| Formula | Case | Method | Remark | Quadrupole coupling C_Q of ⁶⁷Zn [MHz] |
|---|---|---|---|---|
| amorphous Ga-Zn oxide (Ga:Zn = 1:5) | Zn atom (bonded to 4 O; 2.46 Å from the defect) at interstitial H (charge +1; as a hydroxyl; nearest metals Zn at 2.3 Å, Zn at 2.5 Å, Zn at 2.5 Å, Zn at 2.6 Å and Zn at 2.7 Å) | HSE06 on r2SCAN geometries | such values missed their lab check; a learned potential made the glass | -27.9 |
| a-In-Zn-O (cation ratio In:Zn = 1:5) | Zn atom (bonded to 4 O; to 5 O without the defect; 2.55 Å from the defect) at an O vacancy holding one H (charge +1; as H on metal; the missing O was bonded to 4 Zn; nearest metals Zn at 1.9 Å, Zn at 2.0 Å, Zn at 2.0 Å, Zn at 2.6 Å and In at 3.0 Å) | HSE06 on r2SCAN geometries | such values missed their lab check; a learned potential made the glass | -20.2 |
| non-crystalline In–Ga–Zn oxide with [In]:[Ga]:[Zn] = 5:1:6 | Zn atom (bonded to 3 O and 1 H; to 4 O without the defect; 1.75 Å from the defect) at an O vacancy holding one H (charge +1; as H on metal; the missing O was bonded to 4 Zn; nearest metals Zn at 1.9 Å, Zn at 1.9 Å, Zn at 1.9 Å, Zn at 2.2 Å and Ga at 3.4 Å) | HSE06 on r2SCAN geometries | such values missed their lab check; a learned potential made the glass | -22.1 |
| a-In-Zn-O (cation ratio In:Zn = 1:3) | Zn atom (bonded to 4 O at 1.92 to 2.04 Å) (the higher in coupling of 2 such), melt-quench model no. 7, without defects | r2SCAN with semicore states | such values missed their lab check; a learned potential made the glass | -19.7 |